| Crystal | Case | Functional | Remark | Result |
|---|---|---|---|---|
| Br–Lu pair (neutral atoms, isolated) | pair energy minus the sum of the isolated-atom energies, lowest state found | scalar-relativistic PBE0 | not checked against measurements | V(r = 0.35 Å) 8539.5 eV; V(r = 0.4 Å) 5796.1 eV; V(r = 0.45 Å) 4074.7 eV; V(r = 0.5 Å) 2934.2 eV; V(r = 0.6 Å) 1550.7 eV; V(r = 0.7 Å) 858.3 eV |
| amorphous InGaZnO4 of low density (5.53 g/cm³) | O atom (bonded to 2 In and 1 Zn; 3.50 Å from the defect) at an O vacancy (charge 0; the missing O was bonded to 2 In and 1 Ga; nearest metals Ga at 1.2 Å, In at 1.8 Å, In at 2.6 Å, Ga at 3.3 Å and Zn at 3.6 Å) | r²SCAN | such values missed their lab check; a learned potential made the glass | electric quadrupole coupling constant C_Q of the O-17 nucleus 4.04 MHz; electric field gradient asymmetry parameter 0.19 |
| rutile F2Mg | Cu in an interstitial position (Cu(i)) | r²SCAN with HSE06 band edges | a lower state may be missing; an unsure finite-size correction; such peaks were too low in GaN | luminescence band maximum for radiative capture of an electron by the defect with charge +2 4.06 eV |
| In-Ga-Zn oxide (amorphous, 2:2:1 metal atomic ratio) | In atom (bonded to 6 O at 2.07 to 2.44 Å), quenched structure 4, no defects | HSE06 on r²SCAN geometries | such values missed their lab check, which had only other elements; a learned potential made the glass | ¹¹⁵In quadrupolar coupling constant C_Q 394 MHz |